Simulation summary

[r²SCAN] reduced-density amorphous InGaZnO4 (ρ = 5.24 g cm⁻³), Ga atom (with a share of the trapped electrons; neighbours O at 1.88, 1.91 and 1.93 Å; nearest metal Zn at 2.51 Å; 1.46 Å from the defect) at an O vacancy (charge 0; the missing O was bonded to 1 In, 1 Ga and 1 Zn; nearest metals Ga at 1.5 Å, Zn at 1.7 Å, In at 2.3 Å, Zn at 3.0 Å and Zn at 3.2 Å) (remark: such values missed their lab check; a learned potential made the glass; the structure isn't a minimum in HSE06): ⁷¹Ga quadrupole coupling C_Q (eQV_zz/h) = 20.5 MHz, electric field gradient asymmetry parameter = 0.47